{"compound": "Pr-doped polar orthorhombic HfO2 (Pca2₁) with Pr on 12.5% of cation sites and charge-compensating vacancies on 3.12% of O sites", "system": "cell and ions relaxed to zero stress, single Hf28Pr4O62 SQS cell, single-domain state, 1 along the long axis, 3 along P measured from the fluorite phase", "method": "PBEsol", "remark": "not checked against measurements; the polar phase is strongly distorted", "piezoelectric constant e33 [C/m²]": -0.36, "piezoelectric constant e31 [C/m²]": -0.17, "piezoelectric constant e32 [C/m²]": -0.52, "piezoelectric constant e15 [C/m²]": 0.22, "piezoelectric constant e24 [C/m²]": 0.69}
{"compound": "MoO3 adsorbed on Mo(321)", "method": "detailed balance with unit sticking on rev-vdW-DF2", "remark": "this method missed its lab check on binding energies", "log10 of the desorption rate constant in s⁻¹ (200 °C)": -59.8, "log10 of the desorption rate constant in s⁻¹ (300 °C)": -46.2, "log10 of the desorption rate constant in s⁻¹ (400 °C)": -36.7}
{"compound": "InGaZnO4", "space_group": "P2/m", "system": "vacancy of In, Ga and Zn ordered in rows, charge -3, on the In site with 6 O at 2.15 to 2.21 Å, atom: Zn with 5 O at 1.88 to 2.39 Å, 3.5 Å from the defect", "method": "r2SCAN ΔSCF", "remark": "such values missed their lab check, which had only other elements", "core-level Zn 2p binding-energy shift (relative to the perfect crystal) [eV]": -0.92, "initial-state part of the Zn 2p shift (relative to the perfect crystal) [eV]": -0.90, "final-state (screening) part of the Zn 2p shift (relative to the perfect crystal) [eV]": -0.02}
{"compound": "BCl3* dissociation to BCl2* + Cl* at the (0001) surface of ruthenium", "method": "rev-vdW-DF2", "B-Cl distance in the transition state (breaking bond) [Å]": 2.13, "magnitude of the transition state's imaginary frequency (rigid slab) [cm-1]": 164, "net Bader charge on the adsorbate in the transition state [e]": -0.57, "zero-point correction to the forward barrier [eV]": -0.02}
{"compound": "cobalt–rhenium neutral-atom pair in isolation", "system": "lowest state found, referenced to the free atoms", "method": "scalar-relativistic Hartree-Fock", "remark": "not checked against measurements; lacks spin-orbit coupling, which matters here", "interaction energy (1 Å apart) [eV]": 138.9, "interaction energy (1.1 Å apart) [eV]": 85.64, "interaction energy (1.2 Å apart) [eV]": 54.23, "interaction energy (1.3 Å apart) [eV]": 35.66, "interaction energy (1.4 Å apart) [eV]": 24.94, "interaction energy (1.5 Å apart) [eV]": 18.69}
{"compound": "gaseous WCl4(OiPr)2", "method": "PBE0-D3(BJ)", "dipole moment [D]": 1.45, "HOMO energy [eV]": -8.26, "calculated HOMO-LUMO gap [eV]": 4.00, "zero-point energy [kJ/mol]": 533.0, "standard entropy at 298 K [J/(mol K)]": 584, "harmonic wavenumber of the strongest infrared band [cm-1]": 1024}
{"compound": "Si44N62H26 model of a-SiN:H with 20% hydrogen content", "system": "reaction Si-H + NH3 → Si-NH2 + H2 of one molecule with one Si-H bond, at one 1.48 Å bond picked as typical, with the attacked Si bonded to H at 1.48, N at 1.73, N at 1.74 and N at 1.81 Å, and the leaving H to 1 Si, at the transition state", "method": "r2SCAN+rVV10", "remark": "the glass is a bond-switching model", "imaginary wavenumber with the rest of the glass held still [cm-1]": 245, "distance from the attacked Si to the leaving H [Å]": 2.54, "distance from the attacked Si to the molecule's N [Å]": 1.84, "distance from the molecule's N to the transferred H [Å]": 1.14, "distance from the leaving H to the transferred H [Å]": 1.22}
{"compound": "[Co(C6H5O2)(H2O)4]⁺ cation in water", "system": "octahedral, quartet, ligand bound by 1 phenolic O and 1 phenolic OH, protonated at coordinated phenolic O; ligand, in any protonation state: catecholate", "method": "B3LYP-D4/C-PCM with no outer waters", "bond length from Co to the ligand's phenolic O [Å]": 1.987, "bond length from Co to the ligand's phenolic OH [Å]": 2.190, "shortest bond length from Co to water [Å]": 2.128, "longest bond length from Co to water [Å]": 2.158}
{"compound": "diamond cubic Si", "space_group": "Fd-3m, cubic", "system": "substitutional Ge impurity paired with a substitutional Ge impurity (Ge_Si–Ge_Si), charge 0, atom: Ge with 3 Si at 2.39 Å and 1 Ge at 2.43 Å, part of the defect", "method": "r2SCAN ΔSCF", "remark": "such values missed their lab check; one k-point can split like atoms by about 0.3 eV", "core-level Ge 2p binding-energy shift (relative to Ge on Si's site at charge 0) [eV]": 0.00, "initial-state part of the Ge 2p shift (relative to Ge on Si's site at charge 0) [eV]": 0.01, "final-state (screening) part of the Ge 2p shift (relative to Ge on Si's site at charge 0) [eV]": -0.01}
{"compound": "the transition state of the gas-phase ligand exchange In(CH3)3 + BCl3 → In(CH3)2Cl + BCl2CH3", "system": "singlet path", "method": "ωB97X-D3(BJ)", "B-C distance (forming bond) [Å]": 2.44, "B-C Mayer bond order (forming bond)": 0.28}
{"compound": "(La, Al) co-substituted perovskite SrTiO3 (1 La on Sr sites and 1 Al on Ti sites per 4 formula units)", "system": "lowest arrangement found, (111) film at +2% biaxial strain, space group P1, pseudocubic axes a ≤ b ≤ c", "method": "PBEsol on r2SCAN+rVV10 geometries", "remark": "not checked against measurements; for one orientation of the dopants", "mean Born effective charge of Sr along a [e]": 2.57, "mean Born effective charge of Sr along b [e]": 2.54, "mean Born effective charge of Sr along c [e]": 2.63, "mean Born effective charge of La along a [e]": 4.13, "mean Born effective charge of La along b [e]": 4.41, "mean Born effective charge of La along c [e]": 4.25}
{"compound": "alpha-quartz SiO2", "space_group": "P3221, trigonal", "system": "Y on the Si site (Y_Si), charge 0, spin 1/2, about C1 symmetry, nucleus: O with 1 Si at 1.67 Å and 1 Y at 2.59 Å, with the most spin", "method": "DD-PBE0 on HSE06 geometries", "isotropic ¹⁷O hyperfine coupling a [MHz]": -55.1, "axial ¹⁷O hyperfine coupling b (A∥ = a + 2b) [MHz]": -137, "quadrupole coupling eQVzz/h of ¹⁷O [MHz]": -15.8, "net spin on the atom (in its Voronoi cell) [electrons]": 0.945}